Simulation summary

W2Mo5 in I4/mmm, neutral W vacancy, 35-atom cell by HSE06 => density of states within about 0.4 eV of the Fermi level 0.434 states/eV per atom
ordered Hf0.25Zr0.75N in P4/mmm, fluorine incorporated on the nitrogen sublattice (FN) (next to 6 Zr), 1 in every 16 substituted by HSE06 => substitution energy 0.78 eV
(11-20) ordered LaNiAs0.5P0.5 surface in P-6m2, 8.1 Å thick by GAM => electron affinity 3.10 eV
SrLaTi2O6 in I-42m, neutral La-on-Sr antisite, 40-atom cell by PBEsol => density of states within about 0.4 eV of the Fermi level 0.325 states/eV per atom
hexagonal W2N3, free-standing 2D crystal, 3 layers thick by HSE12s => density of states within about 0.2 eV of the Fermi level 0.287 states/eV per atom
HfGe2 in P3212, scandium incorporated on the hafnium sublattice (ScHf), 1 in every 9 substituted by PBEsol => density of states within about 0.4 eV of the Fermi level 0.402 states/eV per atom
Ta2AlC MAX phase in P63/mmc, neutral aluminum monovacancy (VAl), 32-atom simulation cell by LDA => density of states within about 0.4 eV of the Fermi level 0.399 states/eV per atom
SiSe in Cmc21, free-standing 2D crystal, layer number N = 1 by MVS => ionization energy 5.20 eV